{"compound": "tetragonal B2PAs", "space_group": "I-42d, No. 122", "method": "RPA@r2SCAN", "ΔEf [eV per atom]": -0.33}
{"compound": "monoclinic titanium molybdenum niobium carbide (TiMo2NbC2)", "space_group": "Pm, No. 6", "method": "HSE06 hybrid DFT", "ΔEf [eV per atom]": -0.48}
{"compound": "trigonal MgTiTeO6", "space_group": "P312, No. 149", "method": "DFT (PBEsol)", "ΔEf [eV per atom]": -2.12}
{"compound": "Cs2Mg2PAs", "space_group": "P4mm", "method": "mBEEF", "ΔEf [eV per atom]": -0.75}
{"compound": "orthorhombic gallium aluminum nitride (GaAl4N5)", "space_group": "Immm, No. 71", "method": "PET-OMat-S (machine-learned potential)", "ΔEf [eV per atom]": -1.02}
{"compound": "RhIn2", "space_group": "Fm-3m", "method": "DFT-LDA", "ΔEf [eV per atom]": -0.33}
{"compound": "ZnB2O4", "space_group": "C2/c", "method": "r2SCAN meta-GGA", "ΔEf [eV per atom]": -2.29}
{"compound": "orthorhombic Nb8Sn intermetallic", "space_group": "Fmmm, No. 69", "method": "rev-vdW-DF2", "remark": "doubtful: it includes the strain energy of another functional's geometry", "ΔEf [eV per atom]": 0.01}
{"compound": "rhombohedral In3Al2N2P3", "space_group": "R3m, No. 160", "method": "HSE06 hybrid DFT", "remark": "doubtful: it includes the strain energy of another functional's geometry", "ΔEf [eV per atom]": -0.28}
{"compound": "Ag4C2S3O3", "space_group": "Pm", "method": "r2SCAN+D4", "ΔEf [eV per atom]": -0.43}
{"compound": "rhombohedral beryllium manganese selenide (BeMn3Se4)", "space_group": "R3m, No. 160", "method": "HSE06 hybrid DFT", "remark": "not the ground state", "ΔEf [eV per atom]": -0.93}
{"compound": "tetragonal zirconium vanadium gold nitride (Zr2VAuN)", "space_group": "P4/mmm, No. 123", "method": "MACE-MPA-0 (machine-learned potential)", "ΔEf [eV per atom]": -0.90}
{"compound": "ZnIn3PTe4", "space_group": "P1", "method": "BEEF-vdW", "ΔEf [eV per atom]": -0.34}
{"compound": "tetragonal Au2Pd intermetallic", "space_group": "I4/mmm, No. 139", "method": "r2SCAN meta-GGA", "ΔEf [eV per atom]": -0.09}
{"compound": "orthorhombic zirconium vanadium aluminum nitride (Zr2VAlN2)", "space_group": "Imm2, No. 44", "method": "r2SCAN meta-GGA", "ΔEf [eV per atom]": -0.87}
{"compound": "trigonal NbWSi2C4", "space_group": "P3m1, No. 156", "method": "MACE-MPA-0 (machine-learned potential)", "ΔEf [eV per atom]": 0.03}